initially bare tetragonal SrTiO3(001), TiO2-ended, after replacing 2.5 O per nm² by 2 Cl each, reaction O(surface) + Cl2(g) → 2 Cl(surface) + 1/2 O2(g), 1.21 nm² cell; rev-vdW-DF2//r²SCAN+rVV10 (remark: not checked against measurements); mean energy change of the reaction on going from zero to this coverage: -1.01 eV
AlN(0001), with three F for every four top Al atoms, after adsorbing 4.0 HF per nm², reaction HF(g) → HF(surface, split or whole), 1.00 nm² cell; HSE06//r²SCAN+rVV10 (remark: not checked against measurements; a rebuilt layer, which a real surface needn't reach; the polar slab has an unscreened field); mean energy change of the reaction on going from zero to this coverage: -2.05 eV; mean ΔE_rxn from 2.0 nm⁻² up to this coverage: -2.27 eV
Ge(111), with one H on each top Ge atom, after adsorbing 3.2 H per nm², reaction H(g) → H(surface), 1.25 nm² cell; HSE06//r²SCAN+rVV10 (remark: r2SCAN+rVV10 missed its lab check on metals; a rebuilt layer, which a real surface needn't reach); mean energy change of the reaction on going from zero to this coverage: -2.01 eV
initially bare ZrN(100), after adsorbing 1.2 Cl per nm², reaction Cl(g) → Cl(surface), 0.84 nm² cell; r²SCAN+rVV10 (remark: not checked against measurements); mean energy change of the reaction on going from zero to this coverage: -4.85 eV
Au(111) + 20.6 F/nm² (adsorbed on the bare surface), reaction F(g) → F(surface), 0.87 nm² surface cell; r²SCAN+rVV10 (remark: this method missed its lab check; a rebuilt layer, which a real surface needn't reach); mean energy change of the reaction on going from zero to this coverage: -2.57 eV
silicon (100) surface, initially bare with p(2×2) buckled dimers, with 1.7 × 10¹⁴ N atoms/cm² adsorbed, reaction NH3(g) → N(surface) + 3/2 H2(g), 1.18 nm² surface cell; HSE06//r²SCAN+rVV10 (remark: r2SCAN+rVV10 missed its lab check on metals; a rebuilt layer, which a real surface needn't reach); mean energy change of the reaction on going from zero to this coverage: 0.06 eV
Nb(110) + 4.3 S/nm² (adsorbed on the bare surface), reaction S(g) → S(surface), 0.92 nm² surface cell; rev-vdW-DF2//r²SCAN+rVV10 (remark: r2SCAN+rVV10 missed its lab check); mean energy change of the reaction on going from zero to this coverage: -6.60 eV
initially bare Rh(111), after adsorbing 16.1 S per nm², reaction H2S(g) → S(surface) + H2(g), 0.75 nm² cell; r²SCAN+rVV10 (remark: this method missed its lab check; a rebuilt layer, which a real surface needn't reach; r2SCAN+rVV10's magnetism here may be an artefact); mean energy change of the reaction on going from zero to this coverage: -1.29 eV